Calculated properties

Within harmonic transition-state theory on rev-vdW-DF2, the surface step MoO2Cl2* + Zn* → MoO2Cl* + ZnCl* on the (110) face of molybdenum (remark: this method missed its lab check on barriers; only an estimate, as no saddle converged) is found to have a lg(k_f/s⁻¹) at 200 °C, site-normalised, unit coverages of 4.8, a lg(k_f/s⁻¹) at 300 °C, site-normalised, unit coverages of 6.2, a lg(k_f/s⁻¹) at 400 °C, site-normalised, unit coverages of 7.2 and a log10 of the reverse reaction rate per site in s⁻¹ at unit coverages and 300 °C of 7.9.

Within r2SCAN+rVV10 on rescaled rev-vdW-DF2 geometries, substitutional Sn on one Al site 4.7 Å below the Al-terminated θ-CuAl2(001) surface (remark: the same calculation in rev-vdW-DF2 missed its lab check on pure metals) is found to have a substitutional defect formation energy with chemical potentials from solid α-Sn and solid Al of 0.90 eV.

the reaction Ni(iPr-dad)2* → Ni(CH3CH(CH3)NCHCHNC(CH3)CH3)(iPr-dad)* + H* on Ni/Si-terminated NiSi(111) precovered with 13.0 Si per nm² (1.54 nm² cell, iPr-dad: 1,4-diisopropyl-1,4-diazabutadiene) was studied in RPBE//rev-vdW-DF2 (remark: the surface itself rearranges; the search may have missed a lower arrangement of the layer), where its reverse E_a relative to isolated adsorbed products equals 1.67 eV.

Within rev-vdW-DF2, the Langmuir–Hinshelwood step ZnF(a) + H(a) → Zn(a) + HF(a) on the (110) face of W (remark: the saddle is only one stage's, and another may be higher; DFT didn't follow the whole path) is found to have a breaking Zn-F bond distance at the TS of 2.05 Å, a F-H bond length in the transition state (forming bond) of 1.22 Å, a magnitude of the imaginary vibrational wavenumber at the saddle point, slab kept rigid of 1016 cm-1, a total net Bader charge of the adsorbed species in the TS geometry of -0.23 e and a ΔE_ZPE‡ for the forward reaction of -0.09 eV.

V migration by the interstitial mechanism in monoclinic HfO2 (P21/c) (path: the lowest for long-range travel along one line, charge +2) was studied in r2SCAN meta-GGA (remark: a rival form or path lies close; the supercell may bias an open shell's anisotropy; not checked against measurements), where its dE_m/dε for in-plane biaxial strain, (001) plane (ε > 0 in tension) equals -132 meV/% and its slope of the hopping barrier versus tensile strain for uniaxial loading along [100] equals -116 meV/%.

the gas-phase dissociative ionization e⁻ + Ta(NtBu)H → Ta(NtBu) + H⁺ + 2 e⁻ was studied in PBE0-D3(BJ)//ωB97X-D3(BJ) (remark: not checked against measurements; a ground state's spin is unsure; lacks the spin-orbit correction), where its thermodynamic threshold energy at 0 K equals 16.38 eV.

An O atom (bonded to H and C, and to Ru of the surface; donating an H bond to O) of intact adsorbed acetylacetone (enol) on bare Ru(0001) (coverage 0.99 per nm²) was studied in r2SCAN+rVV10, where its length of the O–H bond equals 1.01 Å, its length of the O–C bond equals 1.41 Å, its O–Ru bond length to the surface equals 2.21 Å, its H···O hydrogen-bond length (as donor) equals 1.58 Å and its height h above the top non-H atom of the adsorbate-free slab equals 2.2 Å.

Within PBEsol on r2SCAN+rVV10 geometries, Sr2TiO4 in the Ruddlesden-Popper structure with 2 substitutional Sn on the Ti sublattice per 4-formula-unit cell (lowest arrangement found, stress-free, space group Cmmm, the ideal Ruddlesden-Popper cell's axes a ≤ b) (remark: not checked against measurements; its symmetry isn't settled) is found to have an average BEC of Sr along a of 2.38 e, a mean Born charge of strontium in the b direction of 2.38 e, a mean cc component of the Born effective charge tensor of Sr of 2.72 e, an average BEC of Sn along a of 4.95 e, a mean Born charge of tin in the b direction of 4.95 e and a mean cc component of the Born effective charge tensor of Sn of 3.71 e.

an extra Ru atom in amorphous Y2Si2O7 (charge 0, mean over cells' lowest sites) was studied in r2SCAN meta-GGA (remark: not checked against measurements; a learned potential made the glass), where its E_sol vs. bulk Ru equals 3.87 eV and its solution energy relative to an isolated Ru atom equals -2.40 eV.

Within PBEsol ΔSCF on HSE06 geometries, a Hf atom (bonded to 6 O at 1.99 to 2.17 Å; 5.8 Å into the amorphous HfO2 from the interface) in a stack of HfO2 on In-terminated InP(001) (remark: atoms' shifts narrowly missed their lab check; one small model of the interface; the frozen core made Hf's shifts 21% too large in test molecules) is found to have a Hf 4f core-electron binding energy shift (ΔCEBE), with the a-HfO2 interior average set to zero of -0.34 eV, a Hf 4f XPS shift (initial-state part, referenced to the average peak position inside the amorphous HfO2 film) of -0.38 eV and an electronic relaxation contribution to the Hf 4f BE shift from the average over interior hafnium atoms of the amorphous HfO2 of 0.04 eV.

Within ωB97X-D3(BJ), gaseous FeMe2⁺ (quartet, cation of: dimethyliron) is found to have a Fe–C interatomic distance (central atom to ligand) of 1.922 Å and a C–Fe–C interatomic angle of 88 deg.

Within rev-vdW-DF2, Co/Si-terminated CoSi2(110) with adsorbed H2 (remark: this method missed its lab check on binding energies) is found to have an adsorption Gibbs free energy ΔG_ads(T, p) at T = 200 °C and p = 10 Pa, harmonic approximation of 0.61 eV, an adsorption Gibbs free energy ΔG_ads(T, p) at T = 300 °C and p = 10 Pa, harmonic approximation of 0.81 eV and an adsorption Gibbs free energy ΔG_ads(T, p) at T = 400 °C and p = 10 Pa, harmonic approximation of 1.01 eV.

Within r2SCAN meta-GGA, an O atom (of a hydroxyl; neighbours Zn at 2.05 Å (which has 4 O), In at 2.22 Å (5 O), In at 2.25 Å (6 O); H at 0.966 Å; 0.97 Å from the defect) at interstitial H (charge +1; as a hydroxyl; nearest metals Zn at 2.5 Å, In at 2.8 Å, In at 2.8 Å, Ga at 3.0 Å and In at 3.1 Å) in a-InGaZnO4 model prepared by cooling at 270 K/ps (remark: not checked against measurements; a learned potential made the glass; without the cell's charged background, about 0.2 eV higher per unit of positive charge; with the core hole its sign may differ) is found to have an O 1s XPS binding energy shift (initial-state approximation) referenced to the mean of all O sites in the defect-free film of 1.10 eV and an O 1s BE shift (initial state only, same atom, defective minus pristine) of 1.98 eV.

The 11 O atoms (those within 4 Å of the defect) at interstitial H (charge -1; as H on metal; nearest metals In at 1.7 Å, Ga at 2.5 Å, Ga at 2.6 Å, Ga at 3.3 Å and Ga at 3.3 Å) in amorphous multicomponent oxide with In, Ga and Zn cations in a mole ratio of 2:2:1 was studied in r2SCAN meta-GGA (remark: not checked against measurements; a learned potential made the glass; the structure isn't a minimum in HSE06; usually not the lowest form at this charge; without the cell's charged background, about 0.2 eV higher per unit of positive charge), where its initial-state ⟨E_B(defect) − E_B(no defect)⟩ for the O 1s level of the same atoms equals -0.23 eV.

gaseous SbFCl (name: chlorofluoroantimony) was studied in ωB97M-V//ωB97X-D3(BJ) (remark: a ground state's spin is unsure), where its Sb 5p component of the MO hosting the attached electron after geometry relaxation of the anion equals 89 %, its Cl 3p component of the MO hosting the attached electron after geometry relaxation of the anion equals 5 % and its r_rms of the extra electron's orbital in the relaxed anion equals 1.9 Å.

Interstitial N next to interstitial O in 4H-SiC (P63mc) (in its lowest form at each charge) was studied in HSE06 hybrid DFT (remark: not checked against measurements), where its defect level E(+1/-1) − E_v, hydrostatic strain with ΔV/V₀ = -1.5% equals 1.622 eV, its defect level E(+1/-1) − E_v, hydrostatic strain with ΔV/V₀ = +1.5% equals 1.635 eV, its (+1/-1) charge transition level above the VBM at -2% biaxial strain in the (001) plane equals 1.730 eV, its (+1/-1) charge transition level above the VBM at +2% biaxial strain in the (001) plane equals 1.362 eV, its CTL (+1/-1) from the valence band edge at -1% strain, [100] uniaxial loading, most favourable orientation equals 1.604 eV and its CTL (+1/-1) from the valence band edge at +1% strain, [100] uniaxial loading, most favourable orientation equals 1.563 eV.